Computed values

W2Mo2CrN5 [P3m1]
functional: GAM
density of states within about 0.2 eV of the Fermi energy: 0.712 states/eV per atom

Ti3V2 [R-3m]
functional: PBEsol
density of states within about 0.2 eV of the Fermi energy: 1.578 states/eV per atom

RhCoAl [Fmmm]
functional: PBEsol
density of states within about 0.2 eV of the Fermi energy: 0.794 states/eV per atom
electron spin polarization in an energy window around E_F: -37.40 %
largest local magnetic moment (spin contribution): 1.637 μ_B

CaVMnP2 [I-4m2]
functional: PBEsol
density of states within about 0.2 eV of the Fermi energy: 0.680 states/eV per atom
largest local magnetic moment (spin contribution): 2.047 μ_B
magnetocrystalline anisotropy energy (MAE, easy axis positive): 0.049 meV atom⁻¹
magnetocrystalline anisotropy energy density (positive for an easy axis): 0.505 MJ/m³
orbital magnetic moment μ_L of the most magnetic species: 0.023 μ_B